Computed values

vdW-DF-C09 predicts that SnPtS3Se (P3m1) (-2.4% biaxial strain in the (0001) plane) has a strain energy per atom of 13.90 meV atom⁻¹ and a direction-averaged in-plane stress σ_ip (positive for tension) of -4.501 GPa.